First-principles data

r²SCANh run on defect stannite HgIn2Te4 (remark: of the electrons alone, at long wavelengths) finished: refraction index = 2.97, double refraction = 0.00828